Computed values

* LaZr<sub>2</sub>NbO<sub>8</sub> [I-4]: GGA-PBEsol (remark: doubtful: the cell is unstable against strain in DFT) C<sub>11</sub> 268.9 GPa, C<sub>12</sub> 95.35 GPa, C<sub>13</sub> 99.09 GPa, C<sub>33</sub> 248.2 GPa, C<sub>44</sub> 20.78 GPa
* Ag<sub>5</sub>In [P4/mmm]: HSE electronic DOS in a window of about ±0.2 eV centered on the Fermi energy 0.257 states/eV per atom